Compound & Space group & Functional & Atomic volume [Å^3/atom] \\
\hline
SnSiO4 & P2 & rigid-ion Morse (force field) & 16 \\